Simulation summary

crystal; space group; method; calculated E_gap [eV]
monoclinic CoPSe4; C2/m; PBEsol+DMFT; 0.5
trigonal CdPbSe2; P3m1; HSE06; 1.4